Compound  Symmetry  Case  Functional  Remark  Result
an N dangling bond (backed by two Si) near the interface of Si3N4 on the polar faces of GaN  -  2.4 Å into the amorphous Si3N4 from interface 2, the N face, (000-1), of GaN against Si3N4, total charge 0, reaction: N-H + H′2 → N-H′ + HH′  r2SCAN+rVV10  one path at one site in one model; an end point may not be fully relaxed; the path dips below its start; not checked against measurements  energy of reaction (final minus initial state) 0.00 eV
one N atom filling a monovacancy 2.2 Å beneath the Ta(110) surface  -  off-site relaxation of N  rev-vdW-DF2  metastable, as a structure with a displaced host atom lies over 1 eV lower  height h of N above the top atoms of the bare surface -1.21 Å; distance of N from the ideal lattice position 1.58 Å; shortest N–Ta distance 2.08 Å; Bader net atomic charge Q(N) -1.59 e; Δr_max (host atoms) 0.46 Å
decomposition of adsorbed Ti(NH2)Cl to adsorbed TiCl and adsorbed NH2 on N/Ti-terminated TiN(100)  -  -  harmonic transition-state theory on optB88-vdW//rev-vdW-DF2  the same calculation in rev-vdW-DF2 missed its lab check on barriers  lg(k_fwd/s⁻¹) at 200 °C -8.8; lg(k_fwd/s⁻¹) at 300 °C -5.0; lg(k_fwd/s⁻¹) at 400 °C -2.4; log10 of the site-normalized backward rate constant in s⁻¹ at unit coverages, 300 °C 10.6
Σ43 (556)[1-10] symmetric tilt grain boundary in bcc Mo  -  -  RPBE  the same calculation in r2SCAN missed its lab check  γGB 1.849 J m-2
aqueous cleavage of the In-O bond of In(OH)2(H2O)-OSn(OH)3 (a cluster model of an oxide of In, Ga, Zn or Sn, such as IGZO or ITO) by H3PO4  -  3 additional explicit waters, etchant concentration 1 mol/L, via initial coordination of the entering group to the metal  r2SCAN-D4/SMD//B3LYP-D4  this method missed its lab check; in ωB97M-V/SMD it lies below a neighboring minimum, so is no barrier from that side; includes the metal's uptake of water; the metal may hold too few waters; forms with a further bridge, which can be much lower, were left out  free energy of the In–O bond-forming transition state TS1 relative to the isolated reactants at 25 °C -96.1 kJ mol⁻¹
gaseous NiF(dmap)  -  name: (1-dimethylamino-2-propoxo)fluoronickel  ωB97M-V without VV10//ωB97X-D3(BJ)  not checked against measurements  mean static electronic polarizability volume α′ 14.5 Å^3
melt-quenched amorphous InGaZnO4 (quench rate 270 K/ps)  -  In atom (bonded to 6 O; 3.55 Å from the defect) at an O vacancy holding one H (charge -1; as H on metal; the missing O was bonded to 2 In, 1 Ga and 1 Zn; nearest metals Ga at 1.8 Å, Zn at 1.9 Å, In at 2.3 Å, In at 3.5 Å and In at 3.6 Å)  r2SCAN  such values missed their lab check, which had only other elements; a learned potential made the glass; metals trap two of the electrons, and in HSE06 such forms are almost never as stable as charge +1; includes a lasting rearrangement of the glass  C_Q (e²qQ/h) of ¹¹⁵In 115 MHz; asymmetry ηQ of the quadrupole coupling tensor 0.56
a-In-Zn-O (cation ratio In:Zn = 1:3)  -  Zn atom (bonded to 4 O; 2.16 Å from the defect) at interstitial H (charge -1; as a hydroxyl; nearest metals Zn at 2.2 Å, Zn at 2.3 Å, In at 2.5 Å, In at 2.6 Å and In at 2.6 Å)  r2SCAN  not checked against measurements; a learned potential made the glass; it may ionize in a larger cell; metals trap two of the electrons, and in HSE06 such forms are almost never as stable as charge +1; includes a lasting rearrangement of the glass; without the cell's charged background, about 0.2 eV higher per unit of positive charge; with the core hole its sign may differ  initial-state Zn 1s core-level binding energy shift relative to the Zn average in the defect-free film 0.12 eV; change in the atom's initial-state Zn 1s binding energy on introducing the defect 0.02 eV
MeNH2 adsorbed on hydroxylated α-Al2O3(0001), with 15.3 bridging OH per nm²  -  non-dissociative adsorption, θ = 0.73 nm⁻²  r2SCAN+rVV10  -  total Bader charge summed over the adsorbate atoms, net of nuclear charge 0.02 e; vacuum level shift upon adsorption -0.15 eV
Y-doped wurtzite AlN with Y on 41.7% of cation sites  -  zero stress, single Al28Y20N48 SQS, lowest-energy unconstrained switching path found, 48 f.u. reversed  PBEsol  not checked against measurements  polarization reversal barrier 32.5 meV per formula unit
H2S adsorbed on bare C54-TiSi2(001)  -  coverage 0.64 per nm², intact  RPBE  the thin slab distorts; the surface is metastable, as it has a lower form; at best metastable, as a reacted form is lower in r2SCAN+rVV10  min. d(S–Ti), adsorbate S to surface Ti 2.68 Å
VSi2  P6222  off-center F on V's site  r2SCAN + defect scattering theory  not checked against measurements; only the initial slope, as a whole at.% may add far less; another form has nearly the same energy  direction-averaged residual resistivity per atomic percent in the dilute limit 78.7 μΩ cm per at.%; a-axis residual resistivity per atomic percent in the dilute limit 95.2 μΩ cm per at.%; out-of-plane (c-axis) residual resistivity per at.%, dilute limit 45.6 μΩ cm per at.%
second intermediate in the aqueous cleavage of the Si-Si bond of SiH2(OH)-Si(SiH3)3 (a cluster model of silicon) by HF2⁻  -  3 further explicit waters, etchant at 1 mol/L, associative path; at this point: with the bond broken and a new group on the center  B3LYP-D4/C-PCM  -  Si–Si(leaving group) distance 4.764 Å; length of the new Si-F bond 1.630 Å; angle of the new bond relative to the bond to the leaving group 146 °
4H-SiC (P63mc) with As on 6.25% of the Si sites (3.0×10²¹ cm⁻³)  -  periodic array of neutral dopants, site beside 4 C (quasi-cubic), at the undoped r2SCAN lattice, site symmetry 3m, no spin-orbit coupling  LAK on r2SCAN geometries  not checked against measurements; another form is close in energy, and other methods may prefer it  electron–dopant scattering potential (rms matrix element × cell volume) for states 1.18 Å⁻¹ apart and 0.00 eV from the band edge 18 eV Å³
tetragonal molybdenum disilicide  I4/mmm  substitutional Li impurity at the Mo site (LiMo)  optB86b-vdW on r2SCAN geometries  not checked against measurements; may not be converged with the cell's size  dissolution energy of Li with elemental bulk Li and Mo as reference states 2.56 eV
Mg at the fcc Cu Σ17(410)[001] symmetric tilt grain boundary  -  one solute per 0.79 nm² of GB, occupying the most loosely packed Cu site  r2SCAN  this method missed its lab check  E_seg relative to a substitutional site in bulk Cu (negative if bound) -0.99 eV
bare (110) face of tungsten  -  reaction Ru(EtCp)(NC4H4) → C11H12NRu* + H* (by C-H scission; Ru(EtCp)(NC4H4) = (ethylcyclopentadienyl)(pyrrolyl)ruthenium), 1.13 nm² supercell  optB88-vdW//r2SCAN+rVV10  r2SCAN+rVV10 missed its lab check on barriers  apparent barrier (transition state vs. separated reactants) -3.55 eV
interstitial H at the (101) twin boundary in MnP-type NiSi  -  0.99 solute atoms per nm²  PBEsol + Landauer transport  the same calculation in r2SCAN missed its lab check on pure metals' clean boundaries; a lower structure may exist; may not be converged  excess specific resistance relative to the clean boundary -0.18 fΩ m²; resistance-area product 1.42 fΩ m²; R̄ 47.3 %; ballistic Landauer conductance per unit area 0.3329 ×10¹⁵ S/m²
zinc-blende GaP  F-43m  Cl migration by the interstitial mechanism, path: the lowest for long-range travel, charge +1  r2SCAN  a rival form or path lies close; not checked against measurements  lowest eigenvalue of the saddle-point elastic dipole tensor relative to the orientation-averaged ground state (positive for lattice expansion) -4.5 eV; ΔP2 (ΔP1 ≤ ΔP2 ≤ ΔP3), principal values of the saddle-point elastic dipole minus the orientation-averaged ground-state dipole, positive = expansive 4.5 eV; highest principal value of the activation elastic dipole tensor (saddle point minus orientation-averaged ground state, positive for expansion) 5.1 eV
first transition state in the aqueous cleavage of the Si-O bond of SiF2-O in the ring SiF2O(SiH2O)2 (a cluster model of strained SiO2) by H3PO4  -  3 further explicit waters, etchant at 1 mol/L, associative path; at this point: Si-O forms  B3LYP-D4/C-PCM  -  Si–O distance to the leaving group 1.638 Å; imaginary frequency magnitude 105 cm^-1; length of the forming Si–O bond 2.243 Å; forming bond–leaving group bond angle 81 °
Si0.5Ge0.5(100)(2×1) with two Cl per dimer (one on each atom)  -  etch step (*Ge)2SiCl2 + HCl(g) → (*Ge)SiCl3 + *GeH (HCl breaking the Si-Ge back bond; once the site has reacted with 1 HCl), cleavage of the 2.41 Å bond of the Si initially coordinated by Cl at 2.05 and 2.07 Å and Ge at 2.40 and 2.41 Å, cell area 1.22 nm²  rev-vdW-DF2//r2SCAN+rVV10  r2SCAN+rVV10 missed its lab check on barriers; includes the strain of a crowded layer; one random arrangement of the alloy; other bonds change too  reverse barrier 0.85 eV
RP-type layered perovskite Sr3Ti2O7  -  (001) film at +3% biaxial strain, space group Cmc21, the ideal Ruddlesden-Popper cell's axes a ≤ b  PBEsol  not checked against measurements  a-axis lattice constant 4.003 Å; cell length b 4.003 Å; unit-cell dimension c 19.781 Å; volume per formula unit 158.48 Å^3; mean angle subtended at a shared anion by adjacent octahedral cations 171.1 °
Σ43 (761)[-111] symmetric tilt grain boundary in fcc Ir  -  -  PBEsol  not checked against measurements; may depend on the cell's size  work of separation, W_sep 4.97 J m-2
gas-phase reaction Al(Me-amd)I2 → Al(Me-amd)I + I  -  Me-amd: N,N'-dimethylacetamidinate  rev-vdW-DF2//PBE0-D3(BJ)  not checked against measurements  enthalpy of reaction at 298 K 338.5 kJ mol⁻¹